With DFT (PBEsol), we obtain for the (100) facet of BrCl5Cs2Ge (I4mm) (11.0 Å film) a surface energy per unit area of 0.11 J/m².

Calculations on Mn4SiV3 (R-3m) with DFT (r2SCAN) (remark: doubtful) yield a lattice constant a of 4.015 Å and a c of 19.88 Å.

Calculations on a Br-on-Cl substitution (next to 1 Cu) in Cl6Cs2CuPd (I4/mmm) (1 in 24) with DFT (LDA) yield a density of states within about 0.4 eV of the Fermi energy of 0.362 states/eV per atom.

Calculations on CsAsH2 (Cm) with DFT (PBEsol) yield a hole effective mass (harmonic mean over directions) of 1.287 mₑ.

With DFT (r2SCAN), we obtain for an As-on-Ti substitution in Au2Ti (I4/mmm) (1 in 9) a density of states within about 0.4 eV of the Fermi energy of 0.496 states/eV per atom, a spin polarization near the Fermi level of 37.16 %, a net μ_spin per cell of 4.05 Bohr magnetons and a max. atomic spin moment ms of 0.438 Bohr magnetons.

Calculations on P substituting for Se in Ag2CdSnSe4 (I-42m) (1 in 20) with DFT (r2SCAN) yield a calculated energy gap between occupied and unoccupied states of 0.151 eV.

Calculations on an Au-on-Ta substitution in beta-NOTa (P2_1/c) (1 in 8) with optB88-vdW (remark: doubtful: it includes the strain energy of another functional's geometry) yield a substitution energy of 10.43 eV.

With DFT (PBEsol), we obtain for La2Pt4AuSn3 (P-4m2) a lattice constant a of 4.239 Å and a c of 12.01 Å.

Calculations on the (110) facet of Ag5ScY4 (P4/mmm) (9.9 Å film) with DFT (LDA) yield a density of states within about 0.2 eV of the Fermi energy of 0.984 states/eV per atom.

With DFT (PBEsol), we obtain for Fe6Co6NiPd (Amm2) a density of states within about 0.4 eV of the Fermi energy of 0.970 states/eV per atom, a spin polarization near the Fermi level of -52.94 %, a max. atomic spin moment ms of 2.736 Bohr magnetons and an excess enthalpy over a mechanical mixture of I4mm Fe3Co3Pd and I4mm Fe3Co3Ni of 13.96 meV/atom.

With DFT (r2SCAN), we obtain for the (11-20) facet of PtRu6 (R-3m) (5.4 Å film) a calculated E_gap of 0.00 eV.

Calculations on CaIrAl6 (P4/mmm) with SevenNet-0 (machine-learned potential) yield an atomic volume of 19.5 Å3/atom.

With r²SCAN+D4, we obtain for a neutral In-site vacancy (site 1 of 3) in ordered In0.75Al0.25As0.5Sb0.5 (P1) (32-atom cell) (remark: doubtful) a net μ_spin per cell of 0.485 Bohr magnetons and a max. atomic spin moment ms of 0.099 Bohr magnetons.

Calculations on the (11-20) surface of LaYCu2Si2 (P-3m1) (6.2 Å film) with HSE12s+SOC (remark: doubtful: the cells may differ in a second way, such as a distortion that only some of them made, so their differences needn't come from the stated change) yield a density of states within about 0.2 eV of the Fermi energy of 0.629 states/eV per atom.

Calculations on Nb4CoRu3Al2 (C2) with DFT (r2SCAN) (remark: doubtful: the cell and its end members may not have kept one structure) yield an excess enthalpy over a mechanical mixture of Immm Nb2Co2Al and Immm Nb2Ru2Al of 6.514 meV/atom.

Calculations on an atomically thin sheet of ordered Mg0.5Cd0.5I2 (P2/m) (1 layer) with DFT (LDA) yield an E_vac − E_VBM of 6.21 eV.